DFT results

* CaMgVI6 in P312: r2SCAN+D3(BJ) highest zone-center phonon frequency of the computed cell 229.0 cm⁻¹, maximum local spin moment 2.789 Bohr magnetons, alloy formation enthalpy from the P-31m parent compounds Mg2VI6 and Ca2VI6 4.916 meV atom⁻¹
* cubic PbF2: PET-MAD-S 1.6 (machine-learned potential) highest zone-center phonon frequency of the computed cell 316.5 cm⁻¹
* Hf2TaNb5S12 in P1: r²SCAN highest zone-center phonon frequency of the computed cell 424.2 cm⁻¹
* Mg3BeC8 in Immm: rVV10 highest zone-center phonon frequency of the computed cell 2083 cm⁻¹
* zinc-blende CdS: GGA-PBEsol highest zone-center phonon frequency of the computed cell 285.0 cm⁻¹
* K2Na2SiCN4 in Cm: PET-OMat-S (machine-learned potential) highest zone-center phonon frequency of the computed cell 1947 cm⁻¹
* AuGeAs in C2: r²SCAN highest zone-center phonon frequency of the computed cell 262.8 cm⁻¹
* CsKMg2As2 in P4mm: r²SCAN highest zone-center phonon frequency of the computed cell 320.8 cm⁻¹
* MoWO6 in Pma2: PET-OMAD-S (machine-learned potential) highest zone-center phonon frequency of the computed cell 1008 cm⁻¹
* NaZrRhSn in F-43m: r²SCAN highest zone-center phonon frequency of the computed cell 291.8 cm⁻¹
* Ba8PdPtP2 in C2/m: SevenNet-0 (machine-learned potential) highest zone-center phonon frequency of the computed cell 187.3 cm⁻¹, alloy formation enthalpy from the P2/m parent compounds Ba4PtP and Ba4PdP -1.313 meV atom⁻¹
* BaSrCa2Sn2 in Pmn21: HSE highest zone-center phonon frequency of the computed cell 178.9 cm⁻¹, alloy formation enthalpy from the Pnma parent compounds BaCaSn and SrCaSn 3.127 meV atom⁻¹